Relaxed structures from a DFT study of interstitial H near the interface of orthorhombic Hf0.5Zr0.5O2(100) on amorphous SiO2

They can include metastable forms and reference structures, such as a clean host or a free molecule. Learned potentials proposed many of the starting structures, and made any amorphous part.

A periodic cell (HHf25O174Si37Zr25, charge -1), relaxed in r2SCAN:
262
Lattice="11.3069 0 0 0.0483 11.343 0 0 0 25.8547" pbc="T T T"
O 9.69 7.993 0.002
O 11.18 10.276 0.045
O 6.716 1.077 0.187
O 2.876 6.009 0.169
O 4.945 7.654 0.234
O 9.299 1.885 0.277
O 0.349 6.789 0.309
O 7.267 8.848 0.252
O 4.873 4.125 0.406
O 2.442 10.923 0.368
Zr 2.417 1.855 0.961
Zr 9.108 4.131 0.958
Hf 1.093 4.982 0.961
Hf 3.556 9.308 1.067
Zr 11.295 8.61 1.2
Zr 4.646 5.845 1.314
Zr 6.835 10.697 1.292
Hf 5.904 2.791 1.378
Hf 8.232 7.407 1.404
Hf 10.461 0.625 1.45
O 8.8 10.756 1.744
O 4.246 1.605 1.778
O 10.914 3.69 1.827
O 6.602 6.205 1.854
O 1.865 8.451 1.875
O 7.69 3.33 2.435
O 2.026 3.43 2.435
O 5.311 10.095 2.405
O 0.941 1.104 2.466
O 8.9 5.623 2.586
O 9.91 7.939 2.563
O 3.201 5.602 2.675
O 4.162 7.929 2.662
O 11.039 10.25 2.693
O 6.477 1.035 2.76
O 0.698 6.139 2.93
O 5.288 4.056 3.002
O 7.484 8.7 2.954
O 3.009 10.734 3.025
O 9.788 1.633 3.114
Zr 4.593 0.522 3.636
Zr 0.264 2.873 3.634
Zr 2.427 7.35 3.639
Zr 7.068 5.134 3.668
Zr 9.277 9.712 3.741
Hf 7.951 1.829 4.039
Hf 3.43 4.104 4.04
Hf 10.312 6.318 4.032
Hf 5.655 8.609 3.972
Hf 1.259 10.903 3.996
O 3.498 2.014 4.449
O 10.335 4.258 4.514
O 5.829 6.552 4.463
O 1.243 8.815 4.496
O 8.097 11.115 4.525
O 0.513 1.307 5.045
O 5.072 10.357 5.035
O 7.298 3.576 5.062
O 2.756 5.841 5.14
O 9.575 8.113 5.066
O 1.682 3.584 5.237
O 8.48 5.848 5.231
O 6.196 1.311 5.347
O 3.948 8.105 5.261
O 10.725 10.407 5.286
O 4.691 4.279 5.712
O 0.193 6.545 5.72
O 6.971 8.828 5.67
O 2.484 11.109 5.713
O 9.178 2.034 5.765
Zr 2.314 1.834 6.307
Zr 9.116 4.104 6.331
Zr 4.578 6.376 6.306
Zr 0.084 8.66 6.302
Zr 6.868 10.908 6.312
Hf 10.387 0.661 6.642
Hf 8.129 7.448 6.618
Hf 3.657 9.707 6.625
Hf 5.867 2.903 6.675
Hf 1.371 5.168 6.689
O 6.434 6.251 7.108
O 1.942 8.571 7.122
O 4.147 1.752 7.168
O 10.959 4.009 7.175
O 8.699 10.867 7.176
O 0.851 1.168 7.629
O 7.634 3.451 7.716
O 3.16 5.695 7.722
O 9.905 7.976 7.652
O 5.41 10.266 7.664
O 2.014 3.435 7.946
O 8.772 5.718 7.871
O 4.295 8.02 7.866
O 11.06 10.255 7.855
O 6.529 1.188 7.995
O 7.524 8.611 8.32
O 9.793 1.78 8.431
O 5.233 3.977 8.402
O 0.758 6.299 8.356
O 3.071 10.839 8.376
Zr 2.522 7.489 8.912
Zr 9.24 9.766 8.911
Zr 4.738 0.675 8.978
Zr 0.218 2.917 9.002
Zr 6.911 5.252 8.952
Hf 10.218 6.442 9.212
Hf 1.246 10.897 9.22
Hf 7.965 1.94 9.35
Hf 5.712 8.765 9.309
Hf 3.426 4.102 9.388
O 5.723 6.701 9.681
O 1.209 8.808 9.654
O 10.313 4.384 9.842
O 3.544 2.011 9.982
O 8.279 11.291 9.959
O 0.66 1.289 10.172
O 9.613 8.181 10.247
O 2.724 5.893 10.29
O 5.186 10.526 10.279
O 7.313 3.704 10.378
O 8.405 6.003 10.428
O 10.724 10.42 10.395
O 3.909 8.287 10.545
O 1.633 3.608 10.637
O 6.214 1.488 10.661
O 4.796 4.482 10.961
O 11.329 6.577 11.039
O 7.056 8.997 10.959
O 9.178 2.219 11.145
O 2.249 10.876 11.119
Zr 9.01 4.293 11.511
Zr 4.439 6.511 11.473
Zr 0.175 8.692 11.472
Hf 10.06 0.458 11.707
Zr 2.297 1.618 11.669
Zr 6.782 10.978 11.717
Hf 1.224 5.265 11.9
Hf 8.25 7.586 11.865
Hf 5.82 3.025 12.023
O 6.385 6.478 12.163
O 1.867 8.305 12.317
O 10.794 4.002 12.547
Hf 3.362 9.638 12.462
O 3.835 2.825 12.597
O 8.498 11.198 12.623
O 0.301 1.489 12.657
O 3.028 5.779 12.874
O 9.918 8.193 12.905
O 8.751 5.816 13.021
O 11.005 10.34 12.993
O 3.409 0.437 13.058
O 5.971 1.323 13.192
O 7.345 3.845 13.205
O 4.605 7.788 13.24
O 5.367 10.293 13.187
O 1.759 3.361 13.332
Si 0.217 2.889 13.456
Si 6.11 7.306 13.595
O 7.331 8.317 13.574
O 0.786 5.903 13.79
Si 4.839 0.368 13.872
Si 3.369 3.507 14.139
Si 7.751 5.162 14.144
Si 10.366 9.276 14.05
H 4.835 3.914 14.225
Si 2.267 6.041 14.388
O 2.763 9.729 14.363
O 6.46 6.069 14.629
O 10.884 2.607 14.871
O 0.306 8.688 14.879
O 2.86 4.758 15.137
O 9.219 9.61 15.146
O 3.078 2.273 15.218
O 2.495 7.318 15.339
Si 1.869 8.814 15.309
O 4.854 0.544 15.501
O 8.627 4.956 15.493
O 0.375 0.234 15.985
Si 11.048 1.704 16.197
Si 4.158 1.803 16.307
O 9.482 7.329 16.442
O 5.15 3.083 16.534
Si 9.195 8.924 16.626
O 9.529 1.461 16.692
Si 9.38 5.737 16.709
O 1.739 9.457 16.819
O 10.784 4.977 17.012
Si 0.519 10.454 17.181
O 0.569 2.615 17.254
O 7.556 3.051 17.393
O 7.762 9.131 17.414
O 10.413 9.657 17.431
O 3.62 1.45 17.819
Si 6.072 3.525 17.773
Si 8.738 2.122 17.927
Si 11.119 3.79 18.079
O 8.646 5.544 18.125
O 6.101 5.105 18.166
O 0.75 -0.001 18.515
O 9.805 3.055 18.728
O 8.078 0.925 18.768
Si 7.064 8.885 18.882
Si 7.339 5.776 19.006
O 5.557 2.69 19.06
O 5.454 9.043 19.177
Si 4.203 1.838 19.302
O 0.712 4.339 19.28
O 7.291 7.349 19.28
O 1.289 6.905 19.68
O 7.787 9.9 19.912
Si 8.432 0.004 20.037
Si 0.301 10.944 19.999
O 4.601 0.496 20.095
O 0.584 9.376 20.084
O 10.051 11.187 20.175
Si 1.18 5.431 20.346
O 3.275 2.665 20.369
O 7.484 5.05 20.436
O 3.1 8.717 20.438
Si 1.564 8.227 20.58
Si 4.706 8.789 20.616
O 2.649 5.106 20.908
O 0.975 0.461 21.141
O 5.089 4.342 21.2
O 7.944 0.789 21.334
Si 3.571 3.899 21.415
O 5.217 7.442 21.362
O 0.2 5.505 21.643
Si 4.646 0.163 21.685
Si 6.589 4.599 21.699
O 5.092 9.95 21.687
O 1.077 7.923 22.099
O 7.238 3.237 22.253
O 3.233 0.38 22.378
Si 7.199 1.643 22.444
O 5.677 1.108 22.499
Si 1.67 0.655 22.572
O 6.502 5.748 22.843
Si 0.464 6.596 22.825
Si 5.475 7.006 22.906
O 3.369 3.665 23.013
O 1.388 2.139 23.154
O 4.096 6.663 23.657
O 10.41 6.754 23.676
O 1.192 10.929 23.68
O 8.028 1.378 23.81
O 6.181 8.206 23.758
O 1.626 6.188 23.856
Si 2.506 2.856 24.132
Si 2.83 6.938 24.67
O 3.305 1.737 24.961
O 2.666 8.472 25.151
Si 7.908 1.909 25.305
Si 10.197 6.448 25.274
Si 5.882 8.679 25.26
Si 1.127 11.109 25.272
O 1.872 3.596 25.483
O 10.687 4.802 25.53
O 7.428 3.416 25.649
O 5.209 10.107 25.63
O 0.587 1.237 25.791
O 8.643 5.907 25.816

A periodic cell (HHf25O174Si37Zr25, charge -1), relaxed in r2SCAN:
262
Lattice="11.3069 0 0 0.0483 11.343 0 0 0 25.8547" pbc="T T T"
O 11.188 10.274 0.028
O 6.716 1.077 0.197
O 2.875 6.014 0.158
O 4.944 7.662 0.233
O 9.299 1.887 0.285
O 0.35 6.783 0.305
O 7.266 8.847 0.254
O 4.864 4.118 0.412
O 2.444 10.928 0.369
Zr 2.421 1.85 0.954
Zr 9.114 4.126 0.961
Hf 1.098 4.982 0.964
Hf 3.554 9.314 1.079
Zr 11.299 8.608 1.186
Zr 4.644 5.849 1.301
Zr 6.837 10.694 1.296
Hf 10.467 0.618 1.442
Hf 5.901 2.788 1.383
Hf 8.233 7.401 1.399
O 8.803 10.746 1.741
O 4.247 1.595 1.781
O 10.921 3.682 1.826
O 6.602 6.194 1.849
O 1.865 8.441 1.876
O 7.693 3.32 2.44
O 2.03 3.415 2.443
O 5.321 10.081 2.416
O 0.946 1.091 2.455
O 8.902 5.615 2.584
O 9.917 7.93 2.555
O 3.201 5.586 2.659
O 4.164 7.916 2.663
O 11.044 10.239 2.681
O 6.476 1.025 2.763
O 0.701 6.125 2.927
O 5.291 4.04 3.011
O 7.489 8.682 2.959
O 3.015 10.715 3.01
O 9.789 1.621 3.11
Zr 4.596 0.507 3.637
Zr 0.267 2.859 3.629
Zr 2.431 7.333 3.633
Zr 7.07 5.122 3.664
Zr 9.281 9.7 3.733
Hf 7.952 1.819 4.034
Hf 3.433 4.088 4.031
Hf 10.315 6.306 4.027
Hf 5.66 8.591 3.976
Hf 1.264 10.888 3.985
O 3.504 1.997 4.452
O 10.336 4.246 4.51
O 5.829 6.534 4.461
O 1.25 8.799 4.493
O 8.098 11.103 4.526
O 0.516 1.286 5.021
O 5.075 10.34 5.04
O 7.299 3.565 5.065
O 2.763 5.82 5.124
O 9.58 8.096 5.062
O 1.686 3.562 5.237
O 8.482 5.835 5.228
O 6.189 1.301 5.344
O 3.951 8.087 5.266
O 10.726 10.388 5.266
O 4.69 4.257 5.719
O 0.203 6.526 5.715
O 6.972 8.809 5.674
O 2.498 11.088 5.699
O 9.176 2.024 5.758
Zr 2.32 1.81 6.3
Zr 9.116 4.093 6.322
Zr 4.58 6.356 6.307
Zr 0.092 8.635 6.287
Zr 6.857 10.895 6.309
Hf 10.374 0.638 6.616
Hf 8.133 7.429 6.615
Hf 3.661 9.685 6.633
Hf 5.865 2.889 6.677
Hf 1.383 5.143 6.679
O 6.443 6.23 7.105
O 1.94 8.566 7.135
O 4.149 1.747 7.197
O 10.965 3.981 7.159
O 8.69 10.837 7.172
O 0.834 1.138 7.573
O 7.634 3.439 7.718
O 3.16 5.672 7.695
O 9.912 7.952 7.656
O 5.417 10.24 7.679
O 11.049 10.219 7.812
O 2.022 3.404 7.95
O 8.796 5.7 7.868
O 4.288 7.989 7.876
O 6.538 1.158 7.976
O 7.516 8.569 8.329
O 9.777 1.756 8.426
O 5.249 3.959 8.432
O 0.763 6.258 8.354
O 3.078 10.84 8.359
Zr 6.948 5.244 8.946
Zr 2.525 7.426 8.93
Zr 9.24 9.726 8.883
Zr 4.754 0.66 8.993
Zr 0.203 2.901 8.959
Hf 1.24 10.82 9.149
Hf 10.238 6.424 9.234
Hf 7.939 1.936 9.345
Hf 5.698 8.712 9.323
Hf 3.455 4.036 9.408
O 5.707 6.637 9.694
O 1.214 8.76 9.65
O 10.315 4.357 9.837
O 3.555 1.99 10.048
O 8.303 11.266 9.984
O 0.675 1.232 10.052
O 2.766 5.803 10.264
O 9.589 8.156 10.25
O 10.721 10.386 10.335
O 5.129 10.472 10.289
O 7.321 3.715 10.383
O 8.426 5.979 10.436
O 6.194 1.453 10.598
O 1.587 3.531 10.634
O 3.882 8.231 10.572
O 6.999 8.923 10.968
O 4.735 4.353 11.081
O 0.086 6.564 11.053
O 2.228 10.872 11.067
O 9.083 2.191 11.167
Zr 2.118 1.546 11.54
Zr 9.05 4.274 11.522
Zr 4.452 6.475 11.509
Zr 0.139 8.703 11.469
Hf 9.866 0.352 11.633
Zr 6.708 10.931 11.713
Hf 1.273 5.204 11.925
Hf 8.254 7.562 11.878
Hf 5.954 3.022 12.071
O 6.401 6.411 12.192
O 1.769 8.575 12.413
Hf 3.364 9.72 12.447
O 0.09 1.41 12.491
O 10.848 3.948 12.54
O 8.421 11.002 12.63
H 2.945 4.303 12.665
O 2.784 6.411 12.721
O 3.49 0.664 12.881
O 9.93 8.155 12.931
O 10.91 10.348 12.943
O 8.803 5.801 13.021
O 6.159 1.224 13.09
O 7.465 3.81 13.245
O 5.291 10.362 13.236
O 4.674 7.793 13.28
Si 0.134 2.723 13.408
O 1.751 2.792 13.404
O 4.564 3.062 13.504
Si 6.148 7.259 13.627
O 7.364 8.273 13.59
Si 4.854 0.539 13.804
O 0.891 5.596 13.913
Si 10.326 9.303 14.039
Si 3.14 3.589 14.096
Si 7.833 5.148 14.173
Si 2.331 6.211 14.31
O 2.773 9.906 14.358
O 6.518 6.017 14.651
O 10.747 2.537 14.813
O 3.259 5.026 14.893
O 0.298 8.806 14.879
O 9.19 9.634 15.149
O 2.446 7.452 15.314
Si 1.867 8.964 15.28
O 4.753 0.816 15.403
O 2.899 2.624 15.457
O 8.713 4.978 15.52
O 0.322 0.267 15.978
Si 10.974 1.722 16.186
Si 4.103 2.034 16.307
O 9.505 7.373 16.443
O 5.157 3.266 16.526
Si 9.193 8.961 16.633
O 9.475 1.479 16.734
Si 9.423 5.789 16.741
O 1.75 9.553 16.81
O 10.83 5.053 17.066
O 0.513 2.654 17.204
Si 0.504 10.508 17.183
O 7.559 3.153 17.4
O 7.762 9.149 17.43
O 10.408 9.697 17.438
O 3.659 1.569 17.823
Si 6.08 3.653 17.777
Si 8.709 2.196 17.952
Si 11.126 3.82 18.087
O 6.131 5.227 18.197
O 8.677 5.615 18.153
O 0.741 0.052 18.516
O 9.801 3.112 18.74
O 8.022 1.028 18.811
Si 7.06 8.923 18.898
O 5.573 2.813 19.065
Si 7.381 5.849 19.051
O 5.439 9.024 19.159
Si 4.244 1.923 19.302
O 0.754 4.316 19.29
O 7.36 7.417 19.364
O 1.261 6.91 19.67
O 7.72 9.989 19.915
Si 8.408 0.067 20.039
Si 0.28 10.971 19.988
O 4.664 0.571 20.069
O 0.582 9.404 20.064
O 10.023 11.194 20.121
Si 1.186 5.436 20.345
O 3.304 2.711 20.39
O 3.083 8.709 20.425
O 7.51 5.082 20.463
Si 1.541 8.238 20.562
Si 4.688 8.795 20.599
O 2.656 5.149 20.925
O 0.922 0.483 21.153
O 5.098 4.404 21.23
O 7.988 0.838 21.366
Si 3.583 3.945 21.434
O 5.21 7.463 21.364
O 0.198 5.503 21.638
O 5.066 9.976 21.648
Si 4.655 0.198 21.651
Si 6.603 4.638 21.721
O 1.042 7.937 22.08
O 3.227 0.422 22.315
O 7.228 3.267 22.282
O 5.687 1.112 22.499
Si 7.201 1.671 22.459
Si 1.668 0.678 22.557
Si 0.455 6.603 22.814
O 6.522 5.792 22.861
Si 5.475 7.035 22.906
O 3.373 3.694 23.029
O 1.391 2.158 23.153
O 4.099 6.681 23.66
O 10.404 6.745 23.672
O 1.224 10.941 23.671
O 8.026 1.393 23.824
O 1.625 6.212 23.841
O 6.166 8.247 23.754
Si 2.511 2.867 24.133
Si 2.827 6.952 24.665
O 3.307 1.738 24.953
O 2.661 8.482 25.157
Si 7.906 1.913 25.318
Si 10.197 6.44 25.27
Si 5.878 8.693 25.264
Si 1.137 11.111 25.261
O 1.877 3.596 25.491
O 10.691 4.796 25.532
O 5.209 10.118 25.648
O 7.424 3.419 25.664
O 0.588 1.236 25.783
O 8.645 5.9 25.816
O 9.689 7.988 25.851

A periodic cell (HHf25O174Si37Zr25, charge -1), relaxed in r2SCAN:
262
Lattice="11.3069 0 0 0.0483 11.343 0 0 0 25.8547" pbc="T T T"
O 9.684 7.987 -0.002
O 11.194 10.259 0.015
O 6.737 1.058 0.141
O 2.872 6.008 0.148
O 4.935 7.65 0.22
O 7.259 8.837 0.24
O 9.314 1.882 0.283
O 0.346 6.781 0.3
O 4.877 4.115 0.372
O 2.448 10.924 0.373
Zr 9.115 4.119 0.942
Zr 2.415 1.837 0.958
Hf 1.094 4.98 0.964
Hf 3.555 9.312 1.09
Zr 11.298 8.601 1.185
Hf 5.903 2.776 1.341
Zr 4.641 5.831 1.289
Zr 6.838 10.691 1.274
Hf 10.47 0.601 1.431
Hf 8.227 7.394 1.39
O 8.804 10.731 1.719
O 4.251 1.586 1.76
O 10.922 3.678 1.812
O 6.596 6.187 1.829
O 1.863 8.435 1.873
O 0.945 1.075 2.449
O 7.686 3.309 2.402
O 2.023 3.398 2.435
O 5.322 10.071 2.398
O 9.913 7.917 2.548
O 3.188 5.572 2.64
O 8.896 5.603 2.562
O 6.481 1.014 2.721
O 4.16 7.903 2.654
O 11.04 10.227 2.675
O 0.696 6.114 2.911
O 7.486 8.668 2.946
O 5.279 4.032 2.969
O 3.017 10.701 3.005
O 9.792 1.611 3.089
Zr 4.606 0.501 3.623
Zr 0.262 2.841 3.619
Zr 7.059 5.109 3.64
Zr 2.426 7.318 3.627
Zr 9.277 9.683 3.724
Hf 7.951 1.804 4.003
Hf 3.423 4.072 4.014
Hf 10.306 6.292 4.008
Hf 5.656 8.578 3.961
Hf 1.265 10.867 3.982
O 3.494 1.978 4.434
O 5.818 6.521 4.436
O 10.333 4.23 4.483
O 1.245 8.781 4.485
O 8.088 11.089 4.496
O 0.512 1.268 5.022
O 7.293 3.543 5.019
O 9.572 8.079 5.044
O 5.064 10.325 5.023
O 2.748 5.802 5.111
O 1.682 3.544 5.229
O 8.472 5.817 5.197
O 6.176 1.282 5.302
O 3.945 8.07 5.255
O 10.723 10.365 5.261
O 9.176 1.995 5.721
O 4.686 4.245 5.681
O 0.189 6.507 5.697
O 6.972 8.801 5.65
O 2.485 11.069 5.698
Zr 2.309 1.794 6.3
Zr 9.11 4.067 6.286
Zr 4.567 6.333 6.291
Zr 0.073 8.612 6.285
Zr 6.858 10.881 6.283
Hf 10.379 0.621 6.605
Hf 5.849 2.868 6.646
Hf 8.128 7.413 6.587
Hf 3.653 9.666 6.619
Hf 1.359 5.125 6.672
O 10.954 3.956 7.136
O 6.428 6.228 7.068
O 1.928 8.543 7.119
O 8.692 10.809 7.143
O 4.14 1.709 7.165
O 0.848 1.103 7.596
O 7.624 3.412 7.641
O 9.893 7.935 7.635
O 3.135 5.659 7.688
O 5.414 10.213 7.652
O 8.785 5.675 7.82
O 11.05 10.207 7.825
O 6.531 1.139 7.939
O 4.271 7.968 7.861
O 1.987 3.399 7.961
O 0.732 6.267 8.337
O 7.51 8.536 8.307
O 9.783 1.74 8.364
O 5.199 3.958 8.366
O 3.071 10.802 8.368
Zr 6.959 5.213 8.892
Zr 2.498 7.42 8.895
Zr 9.224 9.705 8.881
Zr 4.768 0.612 8.97
Zr 0.148 2.91 8.985
Hf 1.226 10.844 9.147
Hf 10.187 6.355 9.226
Hf 7.963 1.892 9.3
Hf 5.704 8.672 9.295
Hf 3.442 4.029 9.372
O 5.668 6.584 9.683
O 1.242 8.797 9.661
O 10.302 4.348 9.798
O 8.29 11.229 9.919
O 3.545 1.965 9.958
O 0.617 1.217 10.128
O 7.188 3.639 10.197
O 9.602 8.138 10.245
O 2.707 5.808 10.272
O 5.141 10.426 10.258
O 8.335 5.978 10.429
O 10.729 10.373 10.358
O 3.87 8.185 10.544
O 6.236 1.368 10.598
O 1.619 3.532 10.684
O 7.027 8.935 10.917
O 0.044 6.587 10.999
O 9.193 2.168 11.059
O 4.674 4.31 11.099
O 2.327 10.892 11.143
Zr 0.135 8.676 11.447
Zr 2.212 1.589 11.524
Zr 4.44 6.382 11.462
Hf 10.046 0.435 11.646
Zr 8.799 4.196 11.641
Zr 6.769 10.931 11.686
Hf 1.174 5.265 11.872
Hf 8.251 7.55 11.851
Hf 6.126 3.054 11.967
O 6.352 6.428 12.208
O 1.82 8.268 12.325
Hf 3.378 9.499 12.3
O 10.823 4.008 12.531
O 0.294 1.501 12.64
O 8.501 11.138 12.565
O 2.971 5.822 12.888
O 9.898 8.222 12.9
O 3.506 1.234 13.038
O 10.999 10.363 12.957
O 6.155 1.342 13.144
O 8.703 5.921 13.106
O 5.117 10.505 13.077
O 4.582 7.833 13.179
O 1.861 3.336 13.35
Si 0.236 2.899 13.418
O 7.249 8.435 13.48
O 7.3 3.922 13.552
Si 6.084 7.368 13.575
Si 4.83 0.637 13.765
O 0.727 5.942 13.773
O 4.527 3.609 13.868
Si 10.338 9.326 14.024
O 2.699 9.942 14.16
Si 7.762 5.295 14.28
Si 2.199 6.201 14.333
Si 3.003 3.58 14.532
H 5.148 4.045 14.474
O 6.44 6.227 14.714
O 11.005 2.723 14.887
O 0.298 8.788 14.862
O 9.203 9.637 15.148
O 2.524 7.515 15.189
Si 1.879 9.008 15.168
O 2.718 4.967 15.281
O 4.792 0.783 15.409
O 2.814 2.398 15.607
O 8.642 5.134 15.627
O 0.386 0.339 15.973
Si 11.057 1.796 16.201
Si 4.121 1.88 16.41
O 9.511 1.576 16.618
O 5.045 3.239 16.588
O 9.581 7.437 16.569
Si 9.237 9.021 16.66
O 1.816 9.61 16.7
Si 9.442 5.854 16.826
O 10.829 5.053 17.09
Si 0.582 10.552 17.148
O 0.539 2.657 17.321
O 7.505 3.107 17.323
O 10.466 9.785 17.414
O 7.806 9.21 17.462
Si 6.066 3.637 17.789
O 3.739 1.412 17.917
Si 8.699 2.188 17.865
Si 11.088 3.831 18.136
O 6.154 5.21 18.188
O 8.715 5.63 18.243
O 0.855 0.036 18.51
O 8.061 0.964 18.689
O 9.735 3.111 18.715
Si 7.089 8.959 18.923
O 5.598 2.799 19.087
Si 7.378 5.857 19.078
O 5.469 9.089 19.195
O 7.331 7.432 19.349
Si 4.304 1.877 19.382
O 0.68 4.321 19.359
O 1.277 6.909 19.685
O 7.79 9.999 19.947
Si 8.455 0.099 19.991
O 0.564 9.394 20.048
Si 0.331 10.976 19.967
O 10.081 11.28 20.077
O 4.784 0.569 20.172
O 3.321 2.678 20.409
Si 1.166 5.446 20.378
O 3.086 8.731 20.413
O 7.483 5.097 20.49
Si 1.544 8.249 20.565
Si 4.692 8.801 20.614
O 2.635 5.115 20.931
O 1 0.449 21.143
O 5.083 4.399 21.227
O 8.003 0.938 21.268
O 5.204 7.447 21.349
Si 3.575 3.929 21.45
Si 4.713 0.17 21.746
Si 6.579 4.636 21.745
O 0.179 5.536 21.661
O 5.058 9.938 21.713
O 1.05 7.962 22.085
O 7.198 3.267 22.309
O 3.276 0.448 22.362
Si 7.254 1.67 22.46
Si 1.703 0.669 22.566
O 5.778 1.032 22.6
Si 0.447 6.638 22.829
O 6.493 5.787 22.88
Si 5.457 7.038 22.904
O 3.378 3.688 23.042
O 1.399 2.151 23.143
O 4.073 6.697 23.641
O 10.393 6.78 23.675
O 6.158 8.246 23.743
O 1.247 10.928 23.667
O 8.133 1.397 23.79
O 1.614 6.226 23.845
Si 2.508 2.859 24.142
Si 2.818 6.961 24.669
O 3.306 1.728 24.953
O 2.65 8.489 25.159
Si 7.939 1.9 25.29
Si 10.191 6.443 25.268
Si 5.868 8.684 25.257
Si 1.146 11.097 25.258
O 1.872 3.587 25.492
O 10.691 4.799 25.515
O 7.441 3.403 25.622
O 5.2 10.111 25.637
O 0.591 1.222 25.771
O 8.641 5.896 25.799
